Q: What does r²SCAN + T-matrix and Boltzmann transport give for a B-on-N substitution in wurtzite GaN (q = -1, S = 1/2, n_def = 1 × 10²⁰ cm⁻³, no scattering by free electrons or holes) (remark: this method missed its lab check on dopants that give free carriers; the defect's scattering is probably a little low; leaves out scattering by the defect's spin or reorientation; the change in the bonds probably reaches beyond the atoms calculated)?
A: The lattice thermal conductivity at 300 K (perpendicular to c) is 101 W/(m K) and the lattice thermal conductivity at 300 K (along c) is 104 W/(m K).

Q: What does r²SCAN + T-matrix and Boltzmann transport give for a Ru-on-Si substitution in 4H-SiC (P6_3mc, No. 186) (4H polytype, Si(h) site, q = +1, 1 unpaired electron, no phonon-carrier scattering, defect concentration 1×10²⁰ cm⁻³, directionally averaged) (remark: this method missed its lab check on dopants that give free carriers; leaves out scattering by the defect's spin or reorientation; rough, as its electronic state depends on the k-points; sensitive to a small gap between the defect's levels)?
A: The lattice thermal conductivity at 300 K (with only the defect's mass change) is 184 W/(m K).

Task: estimate the PBEsol (partly with r²SCAN force constants) + T-matrix and Boltzmann transport result for Pd on Ga's site in β-Ga2O3 (C2/m) (octahedral Ga site, charge +1, no free-carrier scattering, 1e20 defects/cm³, axes b < c < a) (remark: the same calculation in r2SCAN missed its lab check on dopants that give free carriers; the defect's scattering is probably a little low).
Answer: lattice thermal conductivity at 300 K (along a) 12.1 W/(m K), lattice thermal conductivity at 300 K (along b) 20.0 W/(m K) and lattice thermal conductivity at 300 K (perpendicular to a and b) 15.9 W/(m K)

Q: What does r²SCAN + T-matrix and Boltzmann transport give for an Ir-on-Zn substitution in rhombohedral GaInZnO4 (R3m, No. 160) (ordered cell, q = +3, no phonon-electron scattering, n_def = 1e20 cm⁻³, isotropic average) (remark: this method missed its lab check on dopants that give free carriers; the defect's scattering is probably a little low; the real, disordered material conducts heat much less well)?
A: The lattice thermal conductivity at 300 K (free paths limited by boundaries to 20 nm) is 4.23 W/(m K), the lattice thermal conductivity at 300 K (free paths limited by boundaries to 100 nm) is 6.53 W/(m K) and the lattice thermal conductivity at 300 K (free paths limited by boundaries to 1000 nm) is 10.6 W/(m K).

Q: What does PBEsol (partly with r²SCAN force constants) + T-matrix and Boltzmann transport give for a substitutional Ba atom in cubic diamond (C) (N_defect = 1e20 cm^-3, charge state -2, free-carrier scattering omitted) (remark: the same calculation in r2SCAN missed its lab check on dopants that give free carriers; from a small supercell, whose images affect the defect strongly)?
A: The lattice thermal conductivity at 300 K (with only the defect's mass change) is 514 W/(m K) and the lattice thermal conductivity at 300 K (with only the defect's force-constant change) is 566 W/(m K).

Q: What does PBEsol (partly with r²SCAN force constants) + T-matrix and Boltzmann transport give for a Si-on-Zn substitution in zinc-blende ZnTe (charge q = 0, off-site relaxation of Si, quasi-interstitial beside the vacant site) (remark: the same calculation in r2SCAN missed its lab check)?
A: The lattice thermal conductivity at 300 K (1e17 defects/cm³) is 21.6 W/(m K), the lattice thermal conductivity at 300 K (1e18 defects/cm³) is 21.2 W/(m K), the lattice thermal conductivity at 300 K (1e19 defects/cm³) is 18.6 W/(m K), the lattice thermal conductivity at 300 K (1e20 defects/cm³) is 10.2 W/(m K) and the lattice thermal conductivity at 300 K (1e21 defects/cm³) is 3.68 W/(m K).